{"compound": "C at an interstitial site of the Σ5 (310)[001] symmetrical tilt boundary in CsCl-structured RhAl", "system": "solute concentration at the boundary of 1 atom/0.84 nm²", "method": "PBEsol", "remark": "not checked against measurements", "Rice-Wang change in the work of separation per solute atom (negative if embrittling) (solute left where the cleavage finds it) [eV]": 0.36}
{"compound": "HfZrO4", "space_group": "Cmmm, no. 65", "system": "La substituting for Hf (LaHf)", "method": "HSE06", "remark": "a lower state may be missing; a further charge may be stable; not checked against measurements", "lowest stable charge [e]": -1}